First-principles data

r2SCAN run on Li4B3C5 in P63/mmc finished: bulk elastic modulus = 172 GPa
r2SCAN run on NaSrBr3 in R3c finished: crystal density = 3.44 g/cm^3, energy above the lowest-energy combination of other phases = 23 meV atom⁻¹, E_coh per atom = 3.52 eV/atom
r2SCAN run on MgZr2N3 in I4/mmm finished: net magnetic moment μ = 0.00 μB per atom
r2SCAN+U run on double perovskite barium manganese tungstate finished: elastic shear modulus = 68 GPa, elastic modulus (E) = 175 GPa